Computed values

According to GGA-PBEsol, a nanosheet of plutonium(III) bromide (remark: doubtful) has a DOS near EF (about ±0.2 eV) of 2.160 states/eV per atom and a spin polarization near the Fermi level of 100 %.
According to BLYP, B2 CoGa in Pm-3m (+3.6% uniaxial strain along [001]) has a DOS near EF (about ±0.2 eV) of 0.615 states/eV per atom, an average electron speed at the Fermi level of 2.920 10⁵ m/s, an E_strain of 0.009 meV atom⁻¹ and a uniaxial stress (tension positive) of 0.627 GPa.
According to r²SCAN, Ga5N3P2 in R3m (+3% biaxial strain in the (0001) plane) has a DOS near EF (about ±0.2 eV) of 0.040 states/eV per atom, an E_strain of 20.61 meV atom⁻¹ and a direction-averaged in-plane stress σip (positive for tension) of 7.168 GPa.
At the PBEsol+SOC level, NiAgPd₂Sn₂ in P3m1, no. 156 shows a DOS near EF (about ±0.2 eV) of 0.333 states/eV per atom.
At the HSE level, ordered La₂GeS₀.₅Se₀.₅ in Cmmm, no. 65 (pressurized to 2 GPa) shows a DOS near EF (about ±0.2 eV) of 0.172 states/eV per atom.
At the GGA-PBEsol level, CoNiFe₆ in Cmmm, no. 65 (shear strain of +6.75% between the [010] and [100] directions) shows a DOS near EF (about ±0.2 eV) of 0.981 states/eV per atom, a spin polarization near the Fermi level of -9.73 %, a largest atomic spin magnetic moment of 2.437 μ_B, an E_strain of 21.94 meV atom⁻¹ and a shearing stress of 9.785 GPa.
At the optB88-vdW level, Mn₄FePtNi₄ in P4mm, no. 99 shows a DOS near EF (about ±0.2 eV) of 0.866 states/eV per atom, a spin polarization near the Fermi level of -25.36 % and a largest atomic spin magnetic moment of 3.391 μ_B.
According to r²SCAN, Mo₈Sn in I4/mmm, no. 139 has a DOS near EF (about ±0.2 eV) of 0.784 states/eV per atom.
According to optB88-vdW+SOC, PuPt₂ in Fd-3m, no. 227 has a DOS near EF (about ±0.2 eV) of 2.273 states/eV per atom, a largest atomic spin magnetic moment of 4.696 μ_B and a maximum absolute site-resolved orbital moment m_orb of 2.552 μ_B.
At the optB88-vdW level, Hf₄Ru₅In in P4/mmm, no. 123 shows a DOS near EF (about ±0.2 eV) of 0.234 states/eV per atom.
At the r2SCAN+rVV10 level, Ti3MoCo2Si3 in Amm2 (-1% biaxial strain in the (001) plane) shows a DOS near EF (about ±0.2 eV) of 0.526 states/eV per atom.
At the GGA-PBEsol level, Y₂Ru₃Au in R-3m, no. 166 shows a DOS near EF (about ±0.2 eV) of 1.096 states/eV per atom.
At the rSCAN level, ZrTiZnGa in I-4m2, no. 119 (-3.6% (001) biaxial strain) shows a DOS near EF (about ±0.2 eV) of 0.724 states/eV per atom and an average electron speed at the Fermi level of 3.980 10⁵ m/s.
According to LAK, dinickel germanide in P6₃/mmc, no. 194 has a DOS near EF (about ±0.2 eV) of 0.579 states/eV per atom.
According to GGA-PBEsol, Sc2ZrNiCu2Al3 in Amm2 (+2.25% biaxial strain in the (100) plane) has a DOS near EF (about ±0.2 eV) of 0.525 states/eV per atom and a direction-averaged in-plane stress σip (positive for tension) of 2.084 GPa.
According to OFR2, SmCo₃B₂ in P6/mmm, no. 191 (-3.6% axial strain in the [0001] direction) has a DOS near EF (about ±0.2 eV) of 1.047 states/eV per atom, a spin polarization near the Fermi level of 62.69 %, a largest atomic spin magnetic moment of 5.129 μ_B, an E_strain of 8.774 meV atom⁻¹ and a uniaxial stress (tension positive) of -5.728 GPa.
According to LAK, platinum monosilicide in P6₃/mmc, no. 194 has a DOS near EF (about ±0.2 eV) of 0.324 states/eV per atom and an average electron speed at the Fermi level of 9.503 10⁵ m/s.
At the revTPSS level, Mg4RuAg3 in P4/mmm shows a DOS near EF (about ±0.2 eV) of 0.565 states/eV per atom.
According to GGA-PBEsol, ZrPt₇ in Fm-3m, no. 225 has a DOS near EF (about ±0.2 eV) of 1.000 states/eV per atom.
According to LDA, Ta₅Mo₂ in R-3m, no. 166 has a DOS near EF (about ±0.2 eV) of 0.981 states/eV per atom.
According to rev-vdW-DF2, SbP5 in Cm has a DOS near EF (about ±0.2 eV) of 0.086 states/eV per atom.
At the r²SCAN level, Y₂Cr₂C₃ in C2/m, no. 12 (+1% (001) biaxial strain) shows a DOS near EF (about ±0.2 eV) of 0.640 states/eV per atom, an E_strain of 2.299 meV atom⁻¹ and a direction-averaged in-plane stress σip (positive for tension) of 2.631 GPa.
At the r²SCAN level, ordered Hf₀.₅Ti₂.₅Sn₂ in P4/m, no. 83 shows a DOS near EF (about ±0.2 eV) of 0.810 states/eV per atom.
At the r²SCAN level, MnFeZn₄ in Immm, no. 71 shows a DOS near EF (about ±0.2 eV) of 0.351 states/eV per atom, a spin polarization near the Fermi level of -38.68 %, a Hill-averaged shear modulus GH of 61.41 GPa, a modulus of elasticity (Hill average) of 155.1 GPa, a largest atomic spin magnetic moment of 3.818 μ_B and a ν_VRH of 0.263.